{"compound": "single Mo adatom on Mo(110), with half a layer of O in threefold hollows (2×1)", "method": "r2SCAN+rVV10", "remark": "this method missed its lab check on barriers; the adatom is metastable, as it's lower once it enters or rearranges the surface; it may sink or react before it hops", "hopping diffusion barrier in the easiest direction [eV]": 0.823, "hopping diffusion barrier in the second easiest direction [eV]": 1.138}
{"compound": "single Cu adatom on H/Ru(0001) (θ_H = 1 ML in fcc hollows)", "method": "r2SCAN+rVV10", "remark": "this method missed its lab check on barriers", "hopping diffusion barrier in the easiest direction [eV]": 0.317}
{"compound": "single Ru adatom on bare wurtzite ZnO(10-10)", "method": "HSE06//r2SCAN+rVV10", "remark": "the same calculation in r2SCAN+rVV10 missed its lab check on barriers; the adatom is metastable, as it's lower once it enters or rearranges the surface; it may sink or react before it hops; functionals disagree on its spin", "hopping diffusion barrier in the easiest direction [eV]": 0.157, "hopping diffusion barrier in the second easiest direction [eV]": 0.841}
{"compound": "isolated Ta adatom on graphene", "method": "rev-vdW-DF2", "remark": "the same calculation in r2SCAN+rVV10 missed its lab check on barriers", "hopping diffusion barrier in the easiest direction [eV]": 0.647}
{"compound": "isolated Cu adatom on Ir(111) under 3% biaxial tensile strain", "method": "r2SCAN+rVV10", "remark": "not checked against measurements; the program warned about an electronic state", "hopping diffusion barrier in the easiest direction [eV]": 0.166}
{"compound": "single adatom of Cu on W(110) with one quarter of its top-layer sites taken by Zn", "method": "r2SCAN+rVV10", "remark": "not checked against measurements; the added element's arrangement is assumed", "hopping diffusion barrier in the easiest direction [eV]": 0.462, "barrier for exchange with a surface atom [eV]": 0.683}
{"compound": "single adatom of Cu on Co(0001) with one quarter of its top-layer sites taken by W", "method": "r2SCAN+rVV10", "remark": "not checked against measurements; the added element's arrangement is assumed", "hopping diffusion barrier in the easiest direction [eV]": 0.275}
{"compound": "a single Ni adatom on Ni(110)", "method": "RPBE", "remark": "the same calculation in r2SCAN+rVV10 missed its lab check on barriers", "hopping diffusion barrier in the easiest direction [eV]": 0.324, "hopping diffusion barrier in the second easiest direction [eV]": 1.269, "barrier for exchange with a surface atom [eV]": 0.453}
{"compound": "N_1 on Cu(100)", "method": "r2SCAN+rVV10", "remark": "this method missed its lab check on barriers", "hopping diffusion barrier in the easiest direction [eV]": 1.742}
{"compound": "a single Mo adatom on monolayer MoS2 under 3% of biaxial tension", "method": "rev-vdW-DF2", "remark": "the same calculation in r2SCAN+rVV10 missed its lab check on barriers; assumes that the spin changes freely along the path", "hopping diffusion barrier in the easiest direction [eV]": 2.013}
{"compound": "a single Al adatom on bare β-Mo2N(001)", "method": "RPBE", "remark": "the same calculation in r2SCAN+rVV10 missed its lab check on barriers", "hopping diffusion barrier in the easiest direction [eV]": 0.766}
{"compound": "a single Rh adatom on one layer of pseudomorphic Ir on Rh(111)", "method": "r2SCAN+rVV10", "remark": "not checked against measurements; the program warned about an electronic state; the slab's magnetism may be an artefact; the added element's arrangement is assumed", "hopping diffusion barrier in the easiest direction [eV]": 0.250}
{"compound": "isolated Cu atom on a single WSe2 layer", "method": "rev-vdW-DF2", "remark": "the same calculation in r2SCAN+rVV10 missed its lab check on barriers", "hopping diffusion barrier in the easiest direction [eV]": 0.139}
{"compound": "a single Co adatom on bare GaN(10-10)", "method": "HSE06//r2SCAN+rVV10", "remark": "the same calculation in r2SCAN+rVV10 missed its lab check on barriers; functionals disagree on its spin", "hopping diffusion barrier in the easiest direction [eV]": 0.698, "hopping diffusion barrier in the second easiest direction [eV]": 1.418}
{"compound": "adsorbed Si monomer on TiN(111) with a full NH overlayer that continues the N sublattice", "method": "rev-vdW-DF2", "remark": "the same calculation in r2SCAN+rVV10 missed its lab check on barriers; an idealized termination", "hopping diffusion barrier in the easiest direction [eV]": 0.761}
{"compound": "a single Mo adatom on monolayer MoTe2", "method": "r2SCAN+rVV10", "remark": "this method missed its lab check on barriers; the adatom is metastable, as it's lower once it enters or rearranges the surface; functionals disagree on its spin", "hopping diffusion barrier in the easiest direction [eV]": 0.184}